First-principles data

crystal; system; method; remark; result
(0001) surface of GaN with three quarters of the outermost gallium atoms bonded to OH and the remainder to H₂O; band of the O-H stretch of hydrogen-bonded OH bonded to Ga (one mode per cell), 1.0 nm² surface cell; DFT (PBEsol); "not checked against measurements; the slab has an unscreened polarization field; rough, from few k-points"; infrared intensity (per cell, summed over both in-plane directions) 370 km/mol
β-Si₃N₄(0001) with 6.0 NH₂/nm² and 6.0 NH/nm²; "band of the N-H stretch of hydrogen-bonded NH2 bonded to two Si (the lower in wavenumber of 2 such; one mode per cell) at the reacting site after the step N-H* + MoCl5 → N-MoCl4* + HCl, 1.5 nm² surface cell"; rev-vdW-DF2; "not checked against measurements; the product may have lower forms"; infrared intensity (per cell, field normal to the surface) 14 km/mol
otherwise H-covered Si(001)-2×1; "band of the Si-C stretch of CH3 bonded to Si (mixed with the wag of SiH2 bonded to C and Ge; one mode per cell) at the reacting site after the step SiH3CH3(g) → SiH2CH3* + H* (at the two atoms of one dimer (bare Ge and bare Ge)), 2.4 nm² cell"; DFT (PBEsol); "not checked against measurements; the product may have lower forms; rough, from few k-points"; infrared intensity (per cell, summed over both in-plane directions) 39 km/mol
otherwise H-passivated (110) surface of Ge; band of the bend of GeH bonded to three Ge (4 modes per cell) at the reacting site before the step GeH3* → GeH* + H2(g) (at two bonded surface atoms (Ge-GeH3 and Ge-H)), 1.4 nm² surface cell; DFT (PBEsol); not checked against measurements; infrared intensity (per cell, field normal to the surface) 2.6 km/mol
OH-terminated α-cristobalite SiO₂(101) with 4.9 single Si-OH groups per nm²; band of the O-H stretch of OH bonded to Si (one mode per cell) at the reacting site after the step Mo(CO)6 → Mo(CO)5* + CO, 1.6 nm² surface cell; r2SCAN+rVV10; "not checked against measurements; the product may have lower forms"; infrared intensity (per cell, field normal to the surface) 44 km/mol
hydroxylated (1̄11)-oriented monoclinic HfO₂ surface with 2.3 × 10¹⁴ terminal and 2.3 × 10¹⁴ bridging OH per cm²; "band of the bend of OH bonded to two Hf (the 2nd highest in wavenumber of 3 such; one mode per cell) at the reacting site after the step O-H* + MoO2Cl2 → O-MoO2Cl* + HCl, 1.3 nm² surface cell"; DFT (PBEsol); "not checked against measurements; the product may have lower forms"; infrared intensity (per cell, field normal to the surface) 1.7 km/mol
hydroxylated (0001) surface of α-Al₂O₃ at a bridging OH coverage of 15.3 nm⁻²; "band of the bend of OH bonded to two Al (the highest in wavenumber of 3 such; 8 modes per cell) at the reacting site before the step O-H* + MoOCl4 → O-MoOCl3* + HCl, 1.4 nm² surface cell"; DFT (PBEsol); "not checked against measurements; less sure, as it couples to atoms that were held"; infrared intensity (per cell, field normal to the surface) 50 km/mol
AlN(10-10), with one NH2 on each top Al and one H on each top N; band of the symmetric N-H stretch of weakly hydrogen-bonded NH2 bonded to Al (4 modes per cell) at the reacting site after the step N-H* + MoO2Cl2 → N-MoO2Cl* + HCl, 0.9 nm² cell; rev-vdW-DF2; "not checked against measurements; the product may have lower forms"; infrared intensity (per cell, field normal to the surface) 11 km/mol